Calculated properties

rev-vdW-DF2//r2SCAN+rVV10 gives the etch step *ZrF3 + HF(g) → *ZrF3-F + H (on 1 F) (HF splitting its H-F bond; once the site has reacted with 3 HF) on clean m-ZrO2 (001) surface (1.07 nm² slab model) (remark: not checked against measurements; other bonds change too; the product isn't quite the equation's; the surface is metastable, as it has a lower form) a reaction energy from separated reactants to product of -0.32 eV. r2SCAN+rVV10//rev-vdW-DF2 gives the reaction SiHCl3* → SiHCl2* + Cl* on Ru/Si-terminated CsCl-type RuSi(110) precovered with 3.1 PF3 per nm² (0.97 nm² cell) (remark: not checked against measurements) a reaction energy at infinite separation of the adsorbed species of -0.77 eV. optB88-vdW//rev-vdW-DF2 gives HCOOH* dissociation to HCOO* and H* on the PhEt-covered Mo(321) surface (1.2 PhEt/nm²) (1.67 nm² cell, PhEt: ethylbenzene) (remark: not checked against measurements) a reaction energy at infinite separation of the adsorbed species of -1.47 eV. PBE0-D3(BJ) on r2SCAN+rVV10 geometries gives the reaction Si-O + CH3OH → Si-OCH3 + H-O of one molecule with one Si-O bond in amorphous SiO2 with one OH group to six Si (modelled as Si36O75H6) (at one 1.62 Å bond picked as typical, with the attacked Si bonded to 4 O, and the leaving O to 2 Si at an angle of 128° to the bond) (remark: the same calculation in r2SCAN+rVV10 missed its lab check on reaction energies; the glass is a bond-switching model) an E(product) − E(empty glass) − E(free molecule) of 0.71 eV. optB88-vdW//rev-vdW-DF2 predicts that the reaction HI* → H* + I* on Al-terminated θ-CuAl2(001) precovered with 6.8 I per nm² (lateral cell area: 1.46 nm²) (remark: not checked against measurements; the surface itself rearranges) has a reaction energy at infinite separation of the adsorbed species of -0.31 eV. HSE06-D3(BJ)//r2SCAN+rVV10 with a ωB97M-V cluster correction gives the etch step (*Ge)SiCl3 → *GeCl + SiCl2(g) (SiCl2 leaving) on Ge(111):H (1 H per top Ge) (1.25 nm² slab model) (remark: r2SCAN+rVV10 missed its lab check on desorption) a reaction energy to separated products of 2.20 eV. optB88-vdW//rev-vdW-DF2 gives the decomposition of H2O* into OH* and H* over Ru(0001) with MeCp preadsorbed at 1.9 × 10¹⁴ cm⁻² (lateral cell area: 1.59 nm²) (remark: not checked against measurements) a reaction energy at infinite separation of the adsorbed species of -0.62 eV. r2SCAN on r2SCAN+rVV10 geometries predicts that the reaction Si-O + H2 → Si-H + H-O of one molecule with one Si-O bond in amorphous SiOₓ with x = 1.75 (modelled as Si40O70) (at one 1.65 Å bond picked for a low transition state, with the attacked Si bonded to 3 O and 1 Si, and the leaving O to 2 Si at an angle of 135° to the bond) (remark: the same calculation in r2SCAN+rVV10 missed its lab check on reaction energies; the glass is a bond-switching model) has an E(product) − E(empty glass) − E(free molecule) of 0.69 eV. RPBE//rev-vdW-DF2 gives HCHO* dissociation to CH2* and O* on the Rh(111) surface at a Cp precoverage of 1.9 nm⁻² (lateral cell area: 1.57 nm²) (remark: not checked against measurements) a reaction energy at infinite separation of the adsorbed species of -0.14 eV. optB88-vdW//rev-vdW-DF2 gives the reaction Al(iPr-amd)Cl2* → AlCl2* + iPr-amd* on Al/Cu-terminated η2-CuAl(001) (axes b < c < a) (iPr-amd: N,N'-diisopropylacetamidinate) (remark: this method puts whole depositions too far uphill) a reaction energy at infinite separation of the adsorbed species of -0.11 eV. optB88-vdW//rev-vdW-DF2 gives the fragmentation of adsorbed SiI3OH into SiI3 and OH adspecies on Si-terminated Mo5Si3(110) (remark: not checked against measurements; an adsorbed state has a lower form, perhaps behind a barrier) a reaction energy at infinite separation of the adsorbed species of -1.05 eV. PBE0-D3(BJ) on r2SCAN+rVV10 geometries predicts that the reaction Si-O + NH3 → Si-NH2 + H-O of one molecule with one Si-O bond in a-Zn2SiO4 (attack at Si with 4 O nearest neighbors, breaking a typical 1.64 Å bond to O, which has 1 Si and 2 Zn neighbors and bond angles of 121° and 125° with that bond) (remark: the same calculation in r2SCAN+rVV10 missed its lab check on reaction energies; a learned potential made the glass; other bonds change too; the search is unsure in glasses with a metal) has an E(product) − E(empty glass) − E(free molecule) of 1.13 eV. r2SCAN+rVV10//rev-vdW-DF2 gives CHCHCCHCH2CHC(a) → CCHCH2CHCCHC(a) + H(a) on the Pt(111) facet (remark: not checked against measurements) a reaction energy at infinite separation of the adsorbed species of 0.07 eV. HSE06-D3(BJ)//r2SCAN+rVV10 gives the reaction O-H* + O-WF5* → (O)2WF4* + HF (later ligand exchange; following O-H* + WF6 → O-WF5* + HF; the grafted W is bonded to two O of the surface) on (-111) surface of monoclinic HfO2, hydroxylated with 2.3 terminal and 2.3 bridging OH per nm² (lateral cell size 1.31 nm²) (remark: not checked against measurements) a reaction energy to the separated products of 1.91 eV, a reaction energy to the adsorbed products, before desorption of 1.28 eV and an energy change on desorption of the product molecule (adsorbed → gas) of 0.63 eV. rev-vdW-DF2 predicts that SiCl3F* ⟶ SiCl2F* + Cl* on the Si-terminated ZrSi2(021) surface (c < a < b) (remark: not checked against measurements) has a reaction energy at infinite separation of the adsorbed species of -1.59 eV. optB88-vdW//rev-vdW-DF2 gives the reaction Hf(CH3O)(MeCp)2(NH2)* → Hf(MeCp)2(NH2)* + CH3O* on Hf/N-terminated HfN(100) (remark: this method puts whole depositions too far uphill) a reaction energy at infinite separation of the adsorbed species of 0.43 eV.